Computed values

formula & system & method & remark & E$_a$,fwd [eV] & reverse reaction barrier [eV] & total-energy change from initial to final state [eV] \\
\hline
a C dangling bond (backed by three Si) near the interface of SiO2 on the polar faces of 4H-SiC & 0.8 Å into the 4H-SiC from interface 2, the C face, (000-1), of 4H-SiC against SiO2, total charge 0, reaction: C-H + HCl → C-Cl + H2 & r2SCAN meta-GGA & one path at one site in one model; not checked against measurements & 6.22 & 3.81 & 2.41 \\
O_3≡Si• defect near the SiO$_2$/Si(001) interface (model 3) & 3.6 Å into the amorphous SiO2 from interface 2, total charge 0, reaction: Si• + H2 → Si-H + H & RPBE & one path at one site in one model; the same calculation in HSE06 missed its lab check & 0.55 & 0.00 & 0.55 \\